Simulation summary

WS$_2$ (2H polytype, P63/mmc) containing 7.7×10²⁰ I atoms per cm³ on 2.08% of its S lattice sites, bulk layered, periodic doping with neutral dopants, undoped r2SCAN+rVV10 lattice constants kept, 3m site; r2SCAN+rVV10 (remark: not checked against measurements); ⟨d$_{NN}$⟩ around I 2.760 Å; distance of I from the ideal lattice position 0.42 Å; mean undoped-host bond length at the substitution site 2.409 Å